Simulation summary

Calculations on AlMe2Cl adsorbed on bare monoclinic HfO2(001) (molecularly adsorbed at 0.95 per nm²) with rev-vdW-DF2//r2SCAN+rVV10 (remark: not checked against measurements; counts from the monomer, though the vapour can be largely dimers; the surface is metastable, as it has a lower form; a bond of the surface opens) yield an adsorption energy (negative if bound) of -2.90 eV.
Calculations on SiH₂I₂ on the Si(100)-(2×1):H surface, one H on every dimer atom (molecularly adsorbed at 0.85 per nm²) with ωB97M-V//r2SCAN+rVV10 (remark: not checked against measurements) yield an adsorption energy (negative if bound) of -0.50 eV.
With r2SCAN+rVV10, we obtain for N2H4 adsorbed on amorphous SiO2 with 4.1 OH per nm² (coverage 0.69 per nm², intact) (remark: this method missed its lab check; one small patch, and a learned potential made the glass; the surface is metastable, as it has a lower form) an adsorption energy (negative if bound) of -1.14 eV.
Calculations on atomic oxygen on the bare NiAl(110) surface (surface coverage 1.08 /nm²) with RPBE (remark: the same calculation in r2SCAN+rVV10 missed its lab check) yield an adsorption energy (negative if bound) of -5.67 eV and an adsorption energy (against half a free O2 molecule) of -2.77 eV.
Calculations on SiI₃CH₂CHCH₂ on the Ni/Si-terminated NiSi(010) surface (b < a < c setting) with r2SCAN+rVV10//rev-vdW-DF2 (remark: the same calculation in rev-vdW-DF2 missed its lab check) yield an adsorption energy (negative if bound) of -2.73 eV and a formation energy (against CH4(g), SiH4(g), HI(g) and H2(g)) of -1.65 eV.
With vdW-DF2, we obtain for InMe3 adsorbed on W(110), with half a layer of O in threefold hollows (2×1) (molecularly adsorbed at 0.88 per nm²) (remark: not checked against measurements; at best metastable, as a reacted form is lower in r2SCAN+rVV10) an adsorption energy (negative if bound) of -0.69 eV.
Calculations on HBr adsorbed on hydroxylated β-Ga2O3(010), with 5.8 terminal OH and 5.8 bridging OH per nm² (coverage 0.73 per nm², intact) with HSE06-D3//r2SCAN+rVV10 (remark: not checked against measurements; at best metastable, as a reacted form is lower in r2SCAN+rVV10) yield an adsorption energy (negative if bound) of -0.38 eV.
With r2SCAN+rVV10//rev-vdW-DF2, we obtain for N₂ adsorbed on RhSi(011) (MnP type, b < a < c setting) with Si termination (remark: the same calculation in rev-vdW-DF2 missed its lab check) an adsorption energy (negative if bound) of -0.13 eV and a formation energy (against NH3(g) and H2(g)) of 1.86 eV.
With RPBE-D3//r2SCAN+rVV10, we obtain for HCOOH adsorbed at the a-Si₃N₄ surface with 4.3 nm⁻² NH₂ and 4.3 nm⁻² NH (molecularly adsorbed at 0.86 per nm²) (remark: not checked against measurements; one small patch, and a learned potential made the glass; the surface is metastable, as it has a lower form) an adsorption energy (negative if bound) of -0.92 eV.
Calculations on PhEt adsorbed on Mo(111) (PhEt: ethylbenzene) with r2SCAN+rVV10//rev-vdW-DF2 (remark: the same calculation in rev-vdW-DF2 missed its lab check) yield an adsorption energy (negative if bound) of -2.41 eV and a formation energy (against CH4(g) and H2(g)) of 6.17 eV.
With r2SCAN+rVV10, we obtain for clean anatase TiO₂(101) with adsorbed SiBr₄ (molecularly adsorbed at 0.86 per nm²) (remark: not checked against measurements; at best metastable, as a reacted form is lower in r2SCAN+rVV10) an adsorption energy (negative if bound) of -1.13 eV.
With rev-vdW-DF2, we obtain for BH2OC(CF3)(CHC(CF3)(O)) adsorbed on Cu(111) (remark: this method missed its lab check; some starts fell apart, so it may be short-lived) an adsorption energy (negative if bound) of -0.20 eV and a formation energy (against BH3(g), H2O(g), CH4(g), HF(g) and H2(g)) of 7.98 eV.
Calculations on WF₆ adsorbed on clean Ge(100)-(2×2), primitive cell, buckled dimers (molecularly adsorbed at 0.78 per nm²) with HSE06-D3//r2SCAN+rVV10 (remark: the same calculation in r2SCAN+rVV10 missed its lab check; partly dissociated, with a bond stretched by over 18%) yield an adsorption energy (negative if bound) of -0.73 eV.
With RPBE-D3//r2SCAN+rVV10, we obtain for SiF₄ bound to hydroxylated monoclinic ZrO₂(1̄11), areal density of bridging OH 4.5/nm² (molecularly adsorbed at 0.75 per nm²) (remark: not checked against measurements; a bond of the surface opens) an adsorption energy (negative if bound) of -1.61 eV.
Calculations on Hf(OiPr)4 adsorbed on bare Ru(0001) (molecularly adsorbed at 0.63 per nm²) with vdW-DF2 (remark: the same calculation in r2SCAN+rVV10 missed its lab check; counts from the monomer, though the vapour can be largely dimers) yield an adsorption energy (negative if bound) of -1.61 eV.
Calculations on N₂ adsorbed on the Mo/N-terminated (001) surface of β-Mo₂N with RPBE//rev-vdW-DF2 (remark: the same calculation in rev-vdW-DF2 missed its lab check) yield an adsorption energy (negative if bound) of -0.55 eV and a formation energy (against NH3(g) and H2(g)) of 1.06 eV.
Calculations on CH3CHNH adsorbed on Rh(111) with r2SCAN+rVV10//rev-vdW-DF2 (remark: the same calculation in rev-vdW-DF2 missed its lab check; the slab's lower magnetic state isn't used) yield an adsorption energy (negative if bound) of -1.88 eV and a formation energy (against CH4(g), NH3(g) and H2(g)) of 1.18 eV.
Calculations on AlH(CH₃)F adsorbed on the Al/Ir termination of IrAl(110) with r2SCAN+rVV10//rev-vdW-DF2 (remark: the same calculation in rev-vdW-DF2 missed its lab check; a bond is so stretched that an adsorbate may be little more than its pieces) yield an adsorption energy (negative if bound) of -3.62 eV and a formation energy (against Al(s), CH4(g), HF(g) and H2(g)) of -3.79 eV.
With RPBE, we obtain for atomic O adsorbed on bare C54-TiSi2(001) (coverage 0.64 per nm²) (remark: not checked against measurements; the thin slab distorts; the surface is metastable, as it has a lower form) an adsorption energy (negative if bound) of -6.51 eV and an adsorption energy (against half a free O2 molecule) of -3.61 eV.
Calculations on atomic H adsorbed on bare Si0.5Ge0.5(100), with buckled dimers (p(2×2)) (surface coverage 0.82 /nm²) with rev-vdW-DF2//r2SCAN+rVV10 (remark: the same calculation in r2SCAN+rVV10 missed its lab check; one random arrangement of the alloy) yield an adsorption energy (negative if bound) of -2.91 eV and an adsorption energy (against half a free H2 molecule) of -0.49 eV.
With HSE06-D3//r2SCAN+rVV10, we obtain for GeH₄ adsorbed on single-layer WSe₂ without a substrate (molecularly adsorbed at 0.66 per nm²) (remark: not checked against measurements) an adsorption energy (negative if bound) of -0.34 eV.
With RPBE-D3//r2SCAN+rVV10, we obtain for HexSH adsorbed on bare Cu2O(111) (molecularly adsorbed at 0.81 per nm²) (remark: not checked against measurements) an adsorption energy (negative if bound) of -2.19 eV.
With rev-vdW-DF2//r2SCAN+rVV10, we obtain for TiCl₄ on hydroxylated α-Al₂O₃ (11̄02) with 4.1 on-top OH and 4.1 bridging OH groups per nm² (molecularly adsorbed at 0.82 per nm²) (remark: not checked against measurements; a bond of the surface opens) an adsorption energy (negative if bound) of -2.12 eV.
With RPA+rSE@PBEsol//r2SCAN+rVV10, we obtain for SiCl4 adsorbed on bare AlN(10-10) (coverage 1.08 per nm², intact) (remark: not checked against measurements; at best metastable, as a reacted form is lower in r2SCAN+rVV10) an adsorption energy (negative if bound) of -0.68 eV.
Calculations on Al(CH₃)F₂ on Al-terminated RuAl(100) with rev-vdW-DF2 (remark: this method missed its lab check) yield an adsorption energy (negative if bound) of -2.42 eV and a formation energy (against Al(s), CH4(g), HF(g) and H2(g)) of -4.48 eV.
With r2SCAN+rVV10, we obtain for H₂ on a free-standing graphene monolayer (molecularly adsorbed at 0.77 per nm²) an adsorption energy (negative if bound) of -0.05 eV.
Calculations on the CH(SiCl₃)CHCHCHCH ring adsorbed on Co/Si-terminated CoSi(100) with RPBE//rev-vdW-DF2 (remark: the same calculation in rev-vdW-DF2 missed its lab check) yield an adsorption energy (negative if bound) of -0.02 eV and a formation energy (against HCl(g), SiH4(g), CH4(g) and H2(g)) of 4.49 eV.
Calculations on atomic nitrogen on the bare In₀.₅Ga₀.₅As(110) surface (surface coverage 0.69 /nm²) with rev-vdW-DF2//r2SCAN+rVV10 (remark: the same calculation in r2SCAN+rVV10 missed its lab check; the alloy is an ordered stand-in; a bond of the surface opens) yield an adsorption energy (negative if bound) of -3.44 eV and an adsorption energy (against half a free N2 molecule) of 1.72 eV.
Calculations on SiCl₃F adspecies on the Si-terminated (011) surface of PtSi (cell axes b < a < c) with optB88-vdW//rev-vdW-DF2 (remark: the same calculation in rev-vdW-DF2 missed its lab check) yield an adsorption energy (negative if bound) of -0.49 eV and a formation energy (against HF(g), SiH4(g), HCl(g) and H2(g)) of -4.26 eV.
With rev-vdW-DF2, we obtain for Hdmap adsorbed on Ni(111) (Hdmap: 1-dimethylamino-2-propanol) (remark: this method missed its lab check) an adsorption energy (negative if bound) of -1.10 eV and a formation energy (against CH4(g), H2O(g), NH3(g) and H2(g)) of 3.41 eV.
With RPBE//rev-vdW-DF2, we obtain for Al(CH₃)₂F adsorbed on the Al/Co termination of CoAl(110) (remark: the same calculation in rev-vdW-DF2 missed its lab check; some starts fell apart, so it may be short-lived) an adsorption energy (negative if bound) of -0.47 eV and a formation energy (against Al(s), CH4(g), HF(g) and H2(g)) of -0.43 eV.
With RPBE//rev-vdW-DF2, we obtain for CuI adsorbed on Al-terminated θ-CuAl2(001) (remark: the same calculation in rev-vdW-DF2 missed its lab check) an adsorption energy (negative if bound) of -2.55 eV and a formation energy (against Cu(s), HI(g) and H2(g)) of -1.37 eV.